{"compound": "hydroxylated monoclinic HfO2(-111) with 2.3 terminal OH and 2.3 bridging OH per nm²", "system": "recoil ejection of Hf from the surface, Hf bonded to 6 O atoms of the slab and 2.28 Å lower than the highest atom, initial velocity along the outward normal, 1.31 nm² supercell, T = 0 K", "method": "r2SCAN molecular dynamics", "remark": "not checked against measurements", "estimated residual outward kinetic energy of HfO2(OH) after escape, for a recoil energy of 22.49 eV [eV]": 0.68, "estimated residual outward kinetic energy of HfO(OH)2 after escape, for a recoil energy of 34.74 eV [eV]": 14.41}